We ran r²SCAN on the Ni3La2Si2 (001) surface in C2/m (17.8 Å film) and found that its average DOS within approximately ±0.2 eV of the Fermi level is 0.679 states/eV per atom.